Calculated properties

Task: estimate the r²SCAN result for the (112) surface of CaSnO3 (space group Pnma).
Answer: E_surf 1.45 J/m2

Task: estimate the r²SCAN result for a (001)-oriented surface of Sc3Cu4Ge4 (space group Immm).
Answer: E_surf 1.58 J/m2

Q: What does GGA-PBEsol give for a (010)-oriented surface of V6Si5 (space group Ibam)?
A: The E_surf is 2.34 J/m2.

Q: What does r²SCAN give for a (110)-oriented surface of Sc2OsZn (space group Fm-3m)?
A: The E_surf is 1.70 J/m2.

Task: estimate the r2SCAN+rVV10 result for a (110)-oriented surface of BiSb15Br48 (space group Cm).
Answer: E_surf 0.17 J/m2

Q: What does r²SCAN give for a (010)-oriented surface of ZrPt (space group Cmcm)?
A: The E_surf is 1.73 J/m2.

Q: What does r²SCAN give for the (510) surface of Sr3Au4Al4 (space group Immm)?
A: The E_surf is 0.82 J/m2.

Task: estimate the r2SCAN+rVV10 result for a (12-32)-oriented surface of α-germanium monotelluride (space group R3m).
Answer: E_surf 0.46 J/m2

Task: estimate the r2SCAN+rVV10 result for a (01-12)-oriented surface of Ra5Nb4O15 (space group P-3m1).
Answer: E_surf 0.99 J/m2

Q: What does r²SCAN give for a (111)-oriented surface of Ba4Ag4Ge2Te9 (space group Pbam)?
A: The E_surf is 0.42 J/m2.

Task: estimate the r²SCAN result for a (221)-oriented surface of V2RuOs (space group Fm-3m).
Answer: E_surf 2.92 J/m2

Task: estimate the r2SCAN+rVV10 result for a (320)-oriented surface of CdBeSe2 (space group Pna21).
Answer: E_surf 0.51 J/m2

Q: What does r²SCAN give for the (311) surface of MoN2 (space group Fd-3m)?
A: The E_surf is 0.78 J/m2.

Task: estimate the r²SCAN result for the (100) surface of Ag16BiGa7B8S32 (space group I-4) (remark: perhaps lowered by a distortion).
Answer: E_surf 0.70 J/m2

Task: estimate the r2SCAN+rVV10 result for the (021) surface of Cs3P2 (space group C2/c).
Answer: E_surf 0.35 J/m2

Q: What does r2SCAN+rVV10 give for the (201) surface of Bi2In4Se9 (space group P21/m) (remark: perhaps lowered by a distortion)?
A: The E_surf is 0.42 J/m2.